formula, case, method, remark, result
isolated neutral Si–Cu atom pair, "lowest electronic state found, spin-unrestricted", scalar-relativistic r2SCAN, -, net number of unpaired spins (1.1 Å apart) 3; net number of unpaired spins (1.2 Å apart) 3; net number of unpaired spins (1.3 Å apart) 3; net number of unpaired spins (1.4 Å apart) 3; net number of unpaired spins (1.5 Å apart) 1; net number of unpaired spins (1.6 Å apart) 1
an isolated pair of neutral Mn and Hf atoms, "lowest electronic state found, spin-unrestricted", scalar-relativistic LDA, unlike r2SCAN's, net number of unpaired spins (0.4 Å apart) 1; net number of unpaired spins (2 Å apart) 1
an isolated pair of neutral Re and Pb atoms, "lowest electronic state found, spin-unrestricted", scalar-relativistic r2SCAN, -, net number of unpaired spins (2 Å apart) 3
isolated neutral F–I atom pair, "lowest electronic state found, spin-unrestricted", scalar-relativistic r2SCAN, -, net number of unpaired spins (0.5 Å apart) 0.00; net number of unpaired spins (0.6 Å apart) 0.00; net number of unpaired spins (0.7 Å apart) 0.00; net number of unpaired spins (0.8 Å apart) 0.00; net number of unpaired spins (0.9 Å apart) 0.00; net number of unpaired spins (1 Å apart) 0.00
isolated neutral Br–Pb atom pair, "lowest electronic state found, spin-unrestricted", scalar-relativistic r2SCAN, -, net number of unpaired spins (1.4 Å apart) 1; net number of unpaired spins (1.5 Å apart) 1; net number of unpaired spins (1.6 Å apart) 1; net number of unpaired spins (1.8 Å apart) 1; net number of unpaired spins (2 Å apart) 1; net number of unpaired spins (2.2 Å apart) 1
isolated neutral Tc–Cs atom pair, "lowest electronic state found, spin-unrestricted", scalar-relativistic r2SCAN, "spin-contaminated, so the true ground state's may differ", net number of unpaired spins (0.5 Å apart) 0.00; net number of unpaired spins (1.8 Å apart) 0.00; net number of unpaired spins (2 Å apart) 0.00; net number of unpaired spins (2.2 Å apart) 2
isolated neutral Ag–Sn atom pair, "lowest electronic state found, spin-unrestricted", scalar-relativistic ωB97M-V, unlike r2SCAN's, net number of unpaired spins (0.5 Å apart) 3
isolated neutral He–He atom pair, "lowest electronic state found, spin-unrestricted", scalar-relativistic r2SCAN, "spin-contaminated, so the true ground state's may differ", net number of unpaired spins (0.1 Å apart) 0.00; net number of unpaired spins (0.125 Å apart) 0.00; net number of unpaired spins (0.15 Å apart) 0.00; net number of unpaired spins (0.2 Å apart) 0.00; net number of unpaired spins (0.35 Å apart) 0.00
isolated neutral Ti–Se atom pair, "lowest electronic state found, spin-unrestricted", scalar-relativistic MP2, unlike r2SCAN's, net number of unpaired spins (1.4 Å apart) 0.00; net number of unpaired spins (1.5 Å apart) 0.00; net number of unpaired spins (1.6 Å apart) 0.00; net number of unpaired spins (1.8 Å apart) 0.00
isolated neutral Ca–Sn atom pair, "lowest electronic state found, spin-unrestricted", scalar-relativistic r2SCAN, "spin-contaminated, so the true ground state's may differ", net number of unpaired spins (0.25 Å apart) 0.00; net number of unpaired spins (2.4 Å apart) 2; net number of unpaired spins (2.6 Å apart) 2
isolated neutral Ag–Te atom pair, "lowest electronic state found, spin-unrestricted", scalar-relativistic r2SCAN, -, net number of unpaired spins (0.35 Å apart) 3; net number of unpaired spins (0.4 Å apart) 3; net number of unpaired spins (0.45 Å apart) 1; net number of unpaired spins (0.5 Å apart) 1; net number of unpaired spins (0.6 Å apart) 1; net number of unpaired spins (0.7 Å apart) 1
isolated neutral Co–Nb atom pair, "lowest electronic state found, spin-unrestricted", scalar-relativistic MP2, unlike r2SCAN's, net number of unpaired spins (1.1 Å apart) 2
isolated neutral Ni–Ga atom pair, "lowest electronic state found, spin-unrestricted", scalar-relativistic MP2, unlike r2SCAN's, net number of unpaired spins (0.25 Å apart) 3
isolated neutral Si–Tl atom pair, "lowest electronic state found, spin-unrestricted", scalar-relativistic Hartree-Fock, unlike r2SCAN's, net number of unpaired spins (1.8 Å apart) 3
an isolated pair of neutral Ga and Lu atoms, "lowest electronic state found, spin-unrestricted", scalar-relativistic LDA, unlike r2SCAN's, net number of unpaired spins (0.9 Å apart) 0.00
isolated neutral Br–Rb atom pair, "lowest electronic state found, spin-unrestricted", scalar-relativistic LDA, unlike r2SCAN's, net number of unpaired spins (1.2 Å apart) 0.00; net number of unpaired spins (1.6 Å apart) 0.00
isolated neutral Ar–Fe atom pair, "lowest electronic state found, spin-unrestricted", scalar-relativistic r2SCAN, -, net number of unpaired spins (2 Å apart) 4; net number of unpaired spins (2.2 Å apart) 4; net number of unpaired spins (2.4 Å apart) 4; net number of unpaired spins (2.6 Å apart) 4; net number of unpaired spins (2.8 Å apart) 4; net number of unpaired spins (3 Å apart) 4
isolated neutral Ni–Ge atom pair, "lowest electronic state found, spin-unrestricted", scalar-relativistic LDA, unlike r2SCAN's, net number of unpaired spins (0.4 Å apart) 0.00; net number of unpaired spins (0.8 Å apart) 0.00; net number of unpaired spins (1.3 Å apart) 0.00
isolated neutral N–Se atom pair, "lowest electronic state found, spin-unrestricted", scalar-relativistic r2SCAN, -, net number of unpaired spins (0.9 Å apart) 1; net number of unpaired spins (1 Å apart) 1; net number of unpaired spins (1.1 Å apart) 1; net number of unpaired spins (1.2 Å apart) 1; net number of unpaired spins (1.3 Å apart) 1; net number of unpaired spins (1.4 Å apart) 1
isolated neutral P–Cs atom pair, "lowest electronic state found, spin-unrestricted", scalar-relativistic Hartree-Fock, unlike r2SCAN's, net number of unpaired spins (0.6 Å apart) 4
an isolated pair of neutral Si and Fe atoms, "lowest electronic state found, spin-unrestricted", scalar-relativistic LDA, unlike r2SCAN's, net number of unpaired spins (0.25 Å apart) 0.00; net number of unpaired spins (0.9 Å apart) 0.00; net number of unpaired spins (1.2 Å apart) 0.00
isolated neutral N–La atom pair, "lowest electronic state found, spin-unrestricted", scalar-relativistic r2SCAN, "spin-contaminated, so the true ground state's may differ", net number of unpaired spins (0.45 Å apart) 0.00
an isolated pair of neutral Li and Si atoms, "lowest electronic state found, spin-unrestricted", scalar-relativistic CCSD(T), unlike r2SCAN's, net number of unpaired spins (1.4 Å apart) 1
isolated neutral Li–Nb atom pair, "lowest electronic state found, spin-unrestricted", scalar-relativistic LDA, unlike r2SCAN's, net number of unpaired spins (0.125 Å apart) 2; net number of unpaired spins (0.15 Å apart) 2; net number of unpaired spins (0.2 Å apart) 2; net number of unpaired spins (0.25 Å apart) 2; net number of unpaired spins (0.45 Å apart) 0.00; net number of unpaired spins (0.5 Å apart) 0.00
isolated neutral Sb–La atom pair, "lowest electronic state found, spin-unrestricted", scalar-relativistic ωB97M-V, unlike r2SCAN's, net number of unpaired spins (0.6 Å apart) 4
isolated neutral Cl–Ni atom pair, "lowest electronic state found, spin-unrestricted", scalar-relativistic Hartree-Fock, unlike r2SCAN's, net number of unpaired spins (1.8 Å apart) 3
isolated neutral Ti–I atom pair, "lowest electronic state found, spin-unrestricted", scalar-relativistic PBE0, unlike r2SCAN's, net number of unpaired spins (1 Å apart) 1; net number of unpaired spins (1.3 Å apart) 3
isolated neutral Fe–Sb atom pair, "lowest electronic state found, spin-unrestricted", scalar-relativistic ωB97M-V, unlike r2SCAN's, net number of unpaired spins (0.6 Å apart) 1; net number of unpaired spins (1 Å apart) 1; net number of unpaired spins (1.2 Å apart) 3; net number of unpaired spins (1.8 Å apart) 1; net number of unpaired spins (2 Å apart) 3; net number of unpaired spins (2.2 Å apart) 1
isolated neutral As–Os atom pair, "lowest electronic state found, spin-unrestricted", scalar-relativistic Hartree-Fock, unlike r2SCAN's, net number of unpaired spins (0.35 Å apart) 3; net number of unpaired spins (0.9 Å apart) 3; net number of unpaired spins (1 Å apart) 3; net number of unpaired spins (2 Å apart) 5
isolated neutral Zr–Rh atom pair, "lowest electronic state found, spin-unrestricted", scalar-relativistic CCSD(T), unlike r2SCAN's, net number of unpaired spins (0.45 Å apart) 1; net number of unpaired spins (0.5 Å apart) 1
an isolated pair of neutral Cr and Kr atoms, "lowest electronic state found, spin-unrestricted", scalar-relativistic CCSD(T), unlike r2SCAN's, net number of unpaired spins (0.7 Å apart) 0.00; net number of unpaired spins (1.8 Å apart) 4
isolated neutral Se–Se atom pair, "lowest electronic state found, spin-unrestricted", scalar-relativistic Hartree-Fock, unlike r2SCAN's, net number of unpaired spins (0.5 Å apart) 4